{"formula": "interstitial oxygen near the interface between amorphous Al2O3 and the underlying amorphous InGa3Zn2O8", "case": "2.9 Å into the amorphous Al2O3 from interface 2, bonded to 4 Al at charge +2, bonded to 3 Al at charge -2", "xc": "TASK", "remark": "one site in one model; one charge is only metastable; the glass itself may hold the carrier; the defect moves or rebonds away from this site; the same calculation in HSE06 missed its lab check", "+2/+1 trap level above the valence band edge of amorphous InGa3Zn2O8 [eV]": -0.04, "+2/0 trap level above the valence band edge of amorphous InGa3Zn2O8 [eV]": -0.32}
{"formula": "an O vacancy near the interface of amorphous HfO2 on amorphous InGa3Zn2O8", "case": "0.7 Å into the amorphous InGa3Zn2O8 from interface 1, at a site bonded to 1 Ga + 1 Hf + 1 Zn", "xc": "TASK", "remark": "one site in one model; one charge is only metastable; the glass itself may hold the carrier; a nearby site is lower; a lower state of another sort isn't counted; includes a wider rearrangement of the stack; not converged with the cell's size; a lower structure may be missing; the same calculation in HSE06 missed its lab check", "+2/+1 trap level above the valence band edge of amorphous InGa3Zn2O8 [eV]": 3.13}